{"compound": "rhombohedral zinc indium sulfide", "method": "r2SCAN+rVV10", "bulk modulus K [GPa]": 52}
{"compound": "Co1 K4 Mo3 O12", "space_group": "#2", "method": "r2SCAN+U", "density [g cm⁻³]": 3.29, "formation energy ΔEcp relative to the most competing phases [meV/atom]": -1}